{"compound": "Al8SiO14", "space_group": "Pmc21, #26", "method": "r2SCAN", "density [g cm⁻³]": 2.99, "signed distance to the hull of all other phases (positive above) [meV atom⁻¹]": 104, "E_coh per atom [eV/atom]": 6.35}